Formula, Symmetry, System, Theory, Calculated bandgap [eV]
Ga3In5O12, No. 1, "biaxial ε_∥ = -1%, (001) plane", PBE, 1.1